According to r²SCAN+U shifted to the HSE06 gap, La2NiO4 (space group #139) has a refractive index at long wavelengths of 2.16, an electronic permittivity of 4.65, a refractive index at 589 nm of 2.21, a birefringence at long wavelengths of 0.087, a birefringence at 589 nm of 0.091 and a Abbe number of 30.
According to r²SCAN+rVV10 shifted to the HSE06 gap, NbCl5 (space group #14) has a refractive index at long wavelengths of 2.10, an electronic permittivity of 4.43, a refractive index at 589 nm of 2.23, a birefringence at long wavelengths of 0.144, a birefringence at 589 nm of 0.194 and a Abbe number of 11.
According to r²SCAN+U+rVV10 shifted to the HSE06 gap, LiSrMnCl6 (space group C2) has a refractive index at long wavelengths of 1.88, an electronic permittivity of 3.52, a refractive index at 589 nm of 1.79, a birefringence at long wavelengths of 0.224, a birefringence at 589 nm of 0.275 and an onset of direct absorption at 1 per μm of 1.85 eV.
At the r²SCAN+U+rVV10 shifted to the HSE06 gap level, Rb3HgMn2Cl9 (space group #164) shows a refractive index at long wavelengths of 1.82, an electronic permittivity of 3.32, a refractive index at 589 nm of 1.88, a birefringence at long wavelengths of 0.005, a birefringence at 589 nm of 0.015 and a Abbe number of 16.